{"compound": "InGaZnO4 quenched into the amorphous state at 270 K ps⁻¹", "system": "Zn atom (neighbours O at 1.80, 1.92 and 2.01 Å; nearest metal Ga at 3.08 Å; 2.19 Å from the defect) at an O vacancy holding one H (charge 0; as H on metal; the missing O was bonded to 2 In and 1 Ga; nearest metals In at 2.0 Å, Zn at 2.2 Å, Zn at 2.6 Å, Zn at 2.7 Å and Ga at 2.9 Å)", "method": "HSE06 on r2SCAN geometries", "remark": "a learned potential made the glass; it may ionize in a larger cell", "site-projected s spin magnetisation (PAW sphere) [electrons]": 0.000, "l = 1 projected spin population in the atom's PAW augmentation sphere [electrons]": 0.004, "d-projected spin population within the atomic PAW sphere [electrons]": 0.006}
{"compound": "the gas-phase dissociative electron attachment e⁻ + SO2H2 → S(O)H2⁻ (as loosely held pieces) + O", "method": "PBE0-D3(BJ)//ωB97X-D3(BJ)", "remark": "not checked against measurements", "reaction threshold energy from thermochemistry at 0 K [eV]": 3.53}